At the r2SCAN+rVV10 level, a surface Ti atom (bonded to 5 N, and to N of the adsorbate; 0.1 Å above the adsorbate-free surface's top heavy atom) beside the adsorbed product of the step HfCp(NMe2)3 → Hf(C5H5)(NMe2)2* + NMe2* on clean (100)-oriented TiN surface (at a coverage of 0.86/nm²) (remark: the program warned about the relaxation's electronic state; the product may have lower forms) shows a shortest bond length Ti-N of 2.10 Å, a longest bond length Ti-N of 2.28 Å and a bond length Ti-N (to the adsorbate) of 2.01 Å.